Computed values

Silicon-site gallium (Ga_Si) in monoclinic CaMnSi2O6 in C2/c (on 1 of 8 sublattice sites) was studied in DFT-r2SCAN (remark: not the ground state), where its a-axis length equals 9.927 Å, its unit-cell edge length b equals 9.030 Å, its lattice parameter c equals 5.322 Å, its ⟨dNN⟩ (dopant site, 4-fold coordination) equals 1.838 Å and its relative variation of the volume per atom equals -0.504 %.

Within DFT-PBEsol, Ni8P in I4/mmm is found to have an a-axis length of 7.286 Å, a lattice parameter c of 3.482 Å, a density of 8.994 g cm⁻³, an average nearest-neighbor distance ⟨dNN⟩ of 2.400 Å and a minimum distance between any two atoms of 2.389 Å.

Within DFT-r2SCAN, sulfur-site bismuth (Bi_S) in orthorhombic AgPS in Pnma (on 1 of 8 sublattice sites) is found to have an a-axis length of 12.24 Å, a unit-cell edge length b of 3.499 Å, a lattice parameter c of 5.985 Å, a ⟨dNN⟩ at the dopant site of 2.611 Å and a relative variation of the volume per atom of 2.668 %.

Au substituting for Cu in CuTa2O6 in Imm2 (1 in 4) was studied in DFT-r2SCAN, where its a-axis length equals 5.662 Å, its unit-cell edge length b equals 7.461 Å, its lattice parameter c equals 5.284 Å, its ⟨dNN⟩ (dopant site, 5-fold coordination) equals 2.158 Å and its relative variation of the volume per atom equals 2.798 %.